crystal & system & functional & remark & result \\
\hline
amorphous HfO₂ with 6.7 OH/nm² & reaction nPrCOOH → C4H7O2* + H* (by O-H scission; nPrCOOH = butanoic acid), supercell area of 1.19 nm² & HSE06-D3(BJ)//r2SCAN+rVV10 & not checked against measurements; one patch of a glass that a learned potential made; other bonds change too & reaction energy (from the separated reactants to the adsorbed products) -1.66 eV \\
gas-phase dissociation GaH(OEt) → GaH + OEt & - & PBE0-D3(BJ)//ωB97X-D3(BJ) & not checked against measurements; a structure keeps a stray imaginary mode & bond dissociation energy at 0 K 2.24 eV \\